DFT results

MS1 predicts that a neutral Ir-on-Al antisite in Ti2Fe2IrRhAl2 (P-4m2) (32-atom cell) has a largest spin moment on one atom of 0.874 μB. r²SCAN+SOC predicts that AgCs2F4 (100) (I4/mmm) (11.1 Å slab) (remark: doubtful: it includes the strain energy of another functional's geometry) has a surface energy of 0.28 J/m².